CdMg₃S₂Te₂ (R3m) / GGA-PBEsol / volume per atom: 28 A^3/atom
Ag₄Co (Ibam), under uniaxial strain of -0.75% in the [100] direction / PET-OMat-S (machine-learned potential) / strain energy per atom: 0.151 meV per atom / uniaxial stress (tension positive): -0.376 GPa
In₂B₄N₃As₃ (Amm2) / r²SCAN (remark: doubtful: it includes the strain energy of another functional's geometry) / E_f: 0.4 eV/atom
SrLaZn2Si2 (P-3m1), +2.25% biaxial strain in the (0001) plane, other dimensions held / LAK / density of electronic states g(E) within roughly 0.2 eV on either side of the Fermi level: 0.365 states/eV per atom
HfZrSe3Te (Pm) / r2SCAN+rVV10 / lattice constant a: 6.418 Å / cell length b: 3.817 Å / cell parameter along the c axis: 6.624 Å / ρ_calc: 6.490 g/cc / average nearest-neighbor distance: 2.705 Å / cell angle beta (conventional cell): 90.23 degrees
Na2LiPSe4 (I-4) / WC / volume per atom: 24 A^3/atom
Sc₄Pd₅In (P4/mmm) / r²SCAN / C33: 162.6 GPa / C44: 42.91 GPa / νH: 0.353 / aggregate compressional wave velocity VP: 4.758 km/s / transverse acoustic velocity vT in polycrystalline form: 2.266 km/s / Debye temperature from elastic constants: 290.6 K
ScAgHfS₄ (Imma), under uniaxial strain of -3% in the [010] direction / HSE06 / lattice constant a: 7.539 Å / cell length b: 7.378 Å / cell parameter along the c axis: 10.92 Å / ρ_calc: 5.025 g/cc / average nearest-neighbor distance: 2.514 Å / minimum distance from Hf to its nearest neighbors: 2.528 Å
ZrAl₅C₄ (P3m1) / LDA / E_f: 0.1 eV/atom
LaAu₂GaO₄ (C2/m) / optPBE-vdW (remark: doubtful) / hole effective mass (harmonic mean over directions): 0.724 m_e
ScTiPd₆ (P4/mmm), ε_biax = -2% in the (001) plane / r²SCAN / strain energy per atom: 8.159 meV per atom / ⟨σ∥⟩ (tension positive): -4.774 GPa
C₇H₅NS₅ (P1̄) / r2SCAN+D3(BJ) / electron band mass: 1.65 m_e